Calculated properties

Task: estimate the r2SCAN result for monoclinic AuSi [C2/m, monoclinic].
Answer: 450 nm reflectance 51 %, 550 nm reflectance 52 %, 633 nm reflectance 53 % and 650 nm reflectance 52 %

Task: estimate the r2SCAN result for rhombohedral Sc4Ru2Zn [R-3m, rhombohedral].
Answer: 450 nm reflectance 49 %, 550 nm reflectance 54 %, 633 nm reflectance 58 % and 650 nm reflectance 58 %

Q: What does r2SCAN give for rhombohedral Pd2PtBi2 [R-3m, rhombohedral]?
A: The 450 nm reflectance is 56 %, the 550 nm reflectance is 63 %, the 633 nm reflectance is 68 % and the 650 nm reflectance is 68 %.

Q: What does r²SCAN+rVV10 give for hexagonal Ba2CuAuP2 [P-6m2, hexagonal]?
A: The 450 nm reflectance is 37 %, the 550 nm reflectance is 44 %, the 633 nm reflectance is 41 % and the 650 nm reflectance is 40 %.

Q: What does r2SCAN give for V4Sn2CN [P-3m1]?
A: The 450 nm reflectance is 45 %, the 550 nm reflectance is 47 %, the 633 nm reflectance is 50 % and the 650 nm reflectance is 50 %.

Task: estimate the r2SCAN result for tetragonal Sr2ScPt4Zn3 [P-4m2, tetragonal].
Answer: 450 nm reflectance 45 %, 550 nm reflectance 55 %, 633 nm reflectance 56 % and 650 nm reflectance 57 %

Task: estimate the r2SCAN result for orthorhombic CaY2Zn2 [Cmcm, orthorhombic].
Answer: 450 nm reflectance 53 %, 550 nm reflectance 50 %, 633 nm reflectance 52 % and 650 nm reflectance 53 %

Q: What does r2SCAN give for monoclinic Pd4AuB [C2/c, monoclinic]?
A: The 450 nm reflectance is 52 %, the 550 nm reflectance is 58 %, the 633 nm reflectance is 61 % and the 650 nm reflectance is 61 %.